Calculated properties

Calculations on neutral tellurium on the lead site (site 1 of 4) in Pb$_{8}$S$_{4}$Se$_{3}$Te (P$\bar{1}$) (periodic cell with 32 atoms) with HSE yield a computed largest energy gap near the Fermi level of 0.602 eV and a computed highest occupied to lowest unoccupied eigenvalue gap of 0.602 eV.